Zr2TiTe6 (No. 12) was studied in BEEF-vdW, where its formation energy equals -0.8 eV atom⁻¹.
Within PET-MAD-S 1.6 (machine-learned potential), Pb2SnS2Se (No. 139) is found to have a formation energy of -0.6 eV atom⁻¹.
V2MoAl (No. 131) was studied in SCAN+rVV10 (remark: doubtful: it includes the strain energy of another functional's geometry), where its formation energy equals -0.2 eV atom⁻¹.
BaAu2Ni (No. 166) was studied in PBEsol, where its formation energy equals -0.3 eV atom⁻¹.
Na2CdGeS4 (I-4) was studied in SCAN, where its formation energy equals -0.9 eV atom⁻¹.
W3SnS6Se2 (No. 156) was studied in r²SCAN+D3(BJ)-ATM+SOC (remark: doubtful: it includes the strain energy of another functional's geometry), where its formation energy equals -0.6 eV atom⁻¹.
Li2SiS3 (No. 9) was studied in HSE06, where its formation energy equals -1.2 eV atom⁻¹.
LaRh2B2P (No. 139) was studied in PBEsol, where its formation energy equals -0.7 eV atom⁻¹.
Y2AgSi (No. 225) was studied in r2SCAN, where its formation energy equals -0.5 eV atom⁻¹.
BaZnOSe (No. 156) was studied in r²SCAN+rVV10, where its formation energy equals -2.0 eV atom⁻¹.
ordered HgSe0.2Te0.8 (No. 44) was studied in PET-OMat-S (machine-learned potential), where its formation energy equals -0.2 eV atom⁻¹.
Within r²SCAN+D3(BJ)-ATM, ZnInGaSe4 (I-4) is found to have a formation energy of -0.8 eV atom⁻¹.
HgCd3S2Te2 (No. 156) was studied in optB88-vdW, where its formation energy equals -0.5 eV atom⁻¹.
Al4N2AsSb (Pmm2) was studied in PBEsol, where its formation energy equals -0.5 eV atom⁻¹.
Within LDA, ZrTa2CN2 (No. 107) (remark: doubtful: it includes the strain energy of another functional's geometry) is found to have a formation energy of -1.4 eV atom⁻¹.
Ba3La4O9 (No. 155) was studied in r²SCAN+D4 (remark: doubtful: it includes the strain energy of another functional's geometry), where its formation energy equals -3.3 eV atom⁻¹.
Within HSE06, LaYAuZn (No. 216) is found to have a formation energy of -0.6 eV atom⁻¹.
Within r2SCAN, MgAlGaO4 (Cmc21) is found to have a formation energy of -2.7 eV atom⁻¹.
Ir2CuGa (No. 225) was studied in MS0, where its formation energy equals -0.1 eV atom⁻¹.
RbSnSb (No. 160) was studied in PET-OMat-S+D3(BJ) (machine-learned potential), where its formation energy equals -0.3 eV atom⁻¹.
Within PBEsol, AgLiIn2Se4 (No. 82) is found to have a formation energy of -0.6 eV atom⁻¹.
TlSbS3 (No. 36) was studied in r²SCAN+D3(BJ), where its formation energy equals -0.3 eV atom⁻¹.
Hf4Ir4BiSb3 (No. 215) was studied in PBEsol, where its formation energy equals -0.8 eV atom⁻¹.
HfVAl6 (P4/mmm) was studied in LDA, where its formation energy equals -0.3 eV atom⁻¹.
CaSn3Se4 (No. 221) was studied in r2SCAN, where its formation energy equals -0.9 eV atom⁻¹.
Zr3InN (No. 221) was studied in PBEsol, where its formation energy equals -1.0 eV atom⁻¹.
Within r²SCAN+D3(BJ), CdSn3O4 (Amm2) is found to have a formation energy of -1.3 eV atom⁻¹.
Within PBEsol, KAgH2 (No. 12) is found to have a formation energy of -0.1 eV atom⁻¹.
CdZn4Se4Te (No. 44) was studied in PBEsol, where its formation energy equals -0.6 eV atom⁻¹.
ScAgPdIn (No. 216) was studied in r²SCAN+rVV10, where its formation energy equals -0.6 eV atom⁻¹.
ordered Ge0.5Si0.5O2 (No. 82) was studied in RPA@r²SCAN, where its formation energy equals -2.4 eV atom⁻¹.
Sr2ZrO3F2 (No. 129) was studied in PBEsol, where its formation energy equals -3.5 eV atom⁻¹.